Formula, System, Functional, Remark, Result
sinoite (disilicon dinitride oxide), "pair made of a fluorine substitutional on oxygen and a nitrogen vacancy (FO–VN), q = -2", r2SCAN meta-GGA, such values missed their lab check; the frozen core may make Si's shifts 10 to 20% too large, initial-state Si 2p core-level binding energy shift relative to the pristine crystal for an atom 0.3 Å from the defect center -2.11 eV; initial-state Si 2p core-level binding energy shift relative to the pristine crystal for an atom 2.2 Å from the defect center -2.19 eV; initial-state Si 2p core-level binding energy shift relative to the pristine crystal for an atom 2.4 Å from the defect center -1.63 eV; initial-state Si 2p core-level binding energy shift relative to the pristine crystal for an atom 3.1 Å from the defect center -1.66 eV; initial-state Si 2p core-level binding energy shift relative to the pristine crystal for an atom 3.3 Å from the defect center -1.42 eV; initial-state Si 2p core-level binding energy shift relative to the pristine crystal for an atom 3.6 Å from the defect center -1.68 eV
Y interstitial in a-Ti37Al27C36, "initial guess: largest voids, structure relaxed, mean across sites", RPBE on r2SCAN geometries, not checked against measurements; a learned potential made the glass, formation energy in the Y-rich limit (bulk Y reference) -0.08 eV
O interstitial in amorphous InGaZnO4 (cooling rate 270 K/ps), "peroxide site, bond lengths at q = 0: O–Zn 1.91 and 1.98 Å on one end, O–Ga 1.91 Å and O–Zn 2.16 Å on the other", HSE06 (relaxed in HSE06), "a learned potential made the glass; not checked against measurements, and a related check on crystals missed; one site in one model", Ec − ε(0/1-) 0.68 eV; Ec − ε(1-/2-) 1.46 eV; ε(0/2-) − Ev 1.60 eV; ε(0/1-) − Ev 1.99 eV; ε(1-/2-) − Ev 1.21 eV
amorphous In-Ga-Zn oxide (In:Ga:Zn = 1:3:2), "13 O atoms (those within 4 Å of the defect) at interstitial H (charge -1; as H on metal; nearest metals Zn at 1.6 Å, Ga at 1.8 Å, Zn at 2.8 Å, Zn at 2.9 Å and Ga at 2.9 Å)", r2SCAN meta-GGA, "not checked against measurements; a learned potential made the glass; usually not the lowest form at this charge; without the cell's charged background, about 0.2 eV higher per unit of positive charge", average initial-state O 1s BE shift vs. the same atoms in the defect-free cell -0.14 eV
clean Si(001)-(2×1) surface, "reaction GeH4(g) → GeH3* + H* (dissociative adsorption; GeH3 goes to the Ge atom and H to the Si atom) at the two atoms of one dimer (bare Si and bare Ge), periodic surface cell, 2.36 nm²", rev-vdW-DF2//r2SCAN+rVV10, r2SCAN+rVV10 missed its lab check on barriers, activation energy from the adsorbed state 0.49 eV; transition-state energy relative to the separated reactants 0.02 eV; activation energy for the back reaction 1.83 eV; effective energy barrier (largest climb from any state to any later state on the path) 0.49 eV
Sn(NMe2)4 adsorbed on bare Co(0001), "coverage 0.68 per nm², intact", vdW-DF2, "the same calculation in r2SCAN+rVV10 missed its lab check; at best metastable, as a reacted form is lower in r2SCAN+rVV10", adsorbate binding energy Eb (more negative = stronger binding) -0.99 eV
reaction Al(N(CH3)2)2* → Al(N(CH3)2)* + N(CH3)2* on Al-terminated Al3Ti(110), -, rev-vdW-DF2, -, "dTS(Al-N), breaking bond 3.14 Å; rigid-slab imaginary frequency at the first-order saddle point, given as a positive number 156 cm-1; q_Bader(ads) at the TS -1.27 e; E_ZPE(TS) − E_ZPE(IS) -0.06 eV"
gas-phase dissociative electron attachment e⁻ + MoO2(OMe)2 → MoO2(OMe) + OCH3⁻, -, CCSD(T)//ωB97X-D3(BJ), not checked against measurements; some of this molecule's thresholds have a large triples correction, 0 K thermochemical limit for the reaction 2.66 eV
bare C54-TiSi2(001), "surface Ti atom (bonded to 8 Si, and to Cl of the adsorbate; 0.1 Å above the adsorbate-free surface's top heavy atom) beside reacted Si2Cl6 (split into Cl2Si2 (on Si and Ti), 3 × Cl (on Ti) and Cl (on Si and Ti)), coverage 0.64 per nm²", PBEsol ΔSCF on r2SCAN+rVV10 geometries, "its lab check passed, but had no case like this; the thin slab distorts; the surface is metastable, as it has a lower form; its calibration, in a metal, may not carry over; other products may be lower", "binding energy of the Ti 2p3/2 photoemission line (zero at the Fermi level, calibrated using one measured line) 454.13 eV"
H in place of one Rh atom 4.3 Å below the Rh(111) surface, "H sits at the side of the vacancy, whose formation is included", rev-vdW-DF2, this method missed its lab check on pure metals, "substitution energy (H taken from gaseous ½ H2, Rh returned to solid Rh) 1.96 eV"
aqueous ligand substitution [NbOF(OH)3(H2O)]⁻ + HF → [NbOF2(OH)2(H2O)]⁻ + H2O, -, PBE0-D3(BJ)/SMD//B3LYP-D4 with 12 explicit outer waters, "not checked against measurements, and ωB97M-V/SMD's mean absolute error on binding constants is 1.8 log units", log K value for the reaction at 25 °C 7.1
Si46N32C26H28 model of a-SiCN:H at 21 at% H, "one HF molecule, closest guest–host pair F···H at 1.82 Å, in one cell's bottleneck centred 1.75 Å from the nearest atom of the glass without the guest", rev-vdW-DF2 on r2SCAN+rVV10 geometries, "not checked against measurements; the glass is a bond-switching model; for the intact gas, which may also react with the glass; the gas reacts beyond the saddle; one of the path's saddles is unconfirmed, so the barrier may be too low", "activation energy for permeation, from the gas phase to the top of the easiest path through the glass 0.50 eV; Ea for diffusion (highest transition state on the easiest route through the glass vs. the most stable site) 1.23 eV"
"amorphous multicomponent oxide with In, Ga and Zn cations in a mole ratio of 2:2:1", "O atom (bonded to 1 In, 1 Ga and 1 Zn; 3.50 Å from the defect) at interstitial H (charge +1; as a hydroxyl; nearest metals In at 2.3 Å, In at 2.6 Å, In at 2.7 Å, In at 2.7 Å and Ga at 3.0 Å)", LAK on r2SCAN geometries, such values missed their lab check; a learned potential made the glass; includes a lasting rearrangement of the glass, oxygen-17 quadrupolar coupling C_Q 5.58 MHz
"ZrO2 with the monoclinic P21/c structure, Sc acceptors on 6.25% of the cation sublattice, O-site vacancies (1.56%) providing charge compensation", "coherent with the (111) plane of the polar phase at +2% biaxial strain, in its own most stable orientation, one SQS supercell (Zr30Sc2O63)", DFT-LDA, not checked against measurements, shortest lattice parameter of the pseudocubic cell 4.928 Å; length of the middle pseudocubic axis 5.070 Å; length of the longest pseudocubic cell edge 5.295 Å
gaseous PbF, name: lead monofluoride, ωB97X-D3(BJ), -, Hirshfeld atomic charge of Pb 0.38 e; Hirshfeld atomic charge of F -0.38 e; integrated spin density on the Pb atom (Hirshfeld partitioning) 0.96; integrated spin density on the F atom (Hirshfeld partitioning) 0.04
"an As dangling bond (backed by one As, one Ga and one In) near the interface of Al2O3 on As-terminated In0.5Ga0.5As(001)", "1.3 Å into the In0.5Ga0.5As from interface 1, the upper As-terminated (001) face of In0.5Ga0.5As against Al2O3, total charge 0, reaction: As-H + HF → As-F + H2", r2SCAN meta-GGA, one path at one site in one model; an end point may not be fully relaxed; the path dips below its start; not checked against measurements, ΔE_rxn 0.23 eV